First-principles data

single adatom of Au on a one-layer-thick MoSe2 sheet; r2SCAN+rVV10; nearest-neighbor Se distance at the lowest-energy site: 2.79 angstrom; vertical distance above the outermost atom of the clean surface, at the minimum-energy site: 2.06 angstrom; Bader partial charge at the energetically preferred site: -0.06 e; magnitude of the adatom's Hirshfeld magnetic moment (spin only) at the lowest-energy site: 0.51 Bohr magnetons
a single Os adatom on monolayer WSe2; r2SCAN+rVV10; d_min(adatom–Se) at the saddle point of the lowest-energy hopping path: 2.58 angstrom; vertical distance above the clean surface's outermost atom at the saddle of the minimum-barrier hop: 1.93 angstrom; Bader charge at the saddle point of the lowest-barrier hop: 0.09 e; magnitude of the adatom's Hirshfeld spin moment at the transition state of the lowest-barrier hop: 3.29 Bohr magnetons
In/1T-PtSe2 monolayer (single adatom); r2SCAN+rVV10 (remark: may depend on the cell and k-mesh); d_min(adatom–Se) at the saddle point of the lowest-energy hopping path: 2.95 angstrom; vertical distance above the clean surface's outermost atom at the saddle of the minimum-barrier hop: 2.30 angstrom; Bader charge at the saddle point of the lowest-barrier hop: 0.61 e; magnitude of the adatom's Hirshfeld spin moment at the transition state of the lowest-barrier hop: 0.03 Bohr magnetons